First-principles data

La2Lu3Pd2Ag2 (I4/mmm); r²SCAN; total magnetic moment per atom 0.00 Bohr magnetons per atom
Li3B2 (I41/amd); r²SCAN; total magnetic moment per atom 0.00 Bohr magnetons per atom
CaAuP (P63/mmc); r²SCAN+rVV10; calculated density 7.24 g/cm³; energy relative to competing phases -90 meV/atom; cohesive energy of the solid 4.19 eV atom⁻¹; D(EF) 0.06 per eV per atom
Tl4Al3Ge3O12Cl (P21); r²SCAN; volume 18.3 Å³ per atom